DFT results

compound	space group	case	functional	remark	mean electron effective mass [m_e]	measured
PbGeSi₄N₈	I4̄	+1.5% shear strain between [100] and [001]	mBJ	-	0.46	-
C₄H₉N₇	P2₁/m	at 8 GPa	PBEsol+D3	-	2.41	-
B₅PAs₄	R3m	-	DFT-HSE06	-	0.29	-
Rb₄CdAs₂	R3̄m	-	LAK	-	0.26	-
corundum-type diindium trioxide	-	-1.5% uniaxial strain along [1-100]	EV93	-	0.19	unstrained In2O3 (Ia-3): electron mass = 0.3 m_e (crystalline)
ordered Cs₀.₅Na₀.₅Br	P4/nmm	+1.5% biaxial strain in the (001) plane	mTASK	-	0.43	-
Si₃CSe₈	C2	-	DFT-HSE06	-	0.84	-
Al₈PAs₅Sb₂	R3m	-1% biaxial strain in the (11-20) plane	DFT-r2SCAN	-	0.36	-
TeAsBr	C2/m	-	LAK	-	0.27	-
CFN	Imm2	at 2 GPa	mTASK	-	0.93	-
FePSe	P2₁/c	+0.75% uniaxial strain along [001]	DFT-r2SCAN	doubtful: the gap is so narrow that the bands may be inverted	1.78	-
C₄H₆N₄O₃S₂	P1̄	-0.5% biaxial strain in the (100) plane	r2SCAN+D4	doubtful	3.16	-